Ag at the bcc-Mo Σ17 (530)[001] symmetric tilt grain boundary, Γ = 1/0.87 atoms/nm²
functional: DFT (PBEsol)
remark: only its sign in r2SCAN was checked against measurements
change in ideal work of separation per segregant atom, Rice-Wang thermodynamic model, segregant remaining at its as-fractured site (negative if embrittling): -0.64 eV